First-principles data

compound & space group & method & formation enthalpy [eV atom⁻¹] \\
\hline
CuIrPdTi & F-43m & HSE06 & -0.6 \\